{"formula": "MnCo3Cr8O16", "sg": "P-4m2", "xc": "DFT-r2SCAN", "largest on-site spin moment [μ_B]": 4.420}
{"formula": "Co₂FeMoP₂", "sg": "P-62m", "xc": "DFT-r2SCAN", "net magnetization [μ_B/atom]": 0.57}
{"formula": "dibismuth triselenide", "case": "freestanding sheet", "xc": "DFT-PBEsol", "VBM depth below vacuum [eV]": 5.93}
{"formula": "Fe₂Hf", "sg": "Fd-3m", "xc": "DFT-r2SCAN", "density of states N(E) averaged over approximately E_F ± 0.2 eV [states/eV per atom]": 0.469, "spin polarisation in the vicinity of the Fermi level [%]": -2.69, "isotropic shear modulus μ (Hill approximation) [GPa]": 97.40, "Hill-averaged Young's modulus [GPa]": 241.4, "C11 [GPa]": 262.4, "C12 [GPa]": 100.3}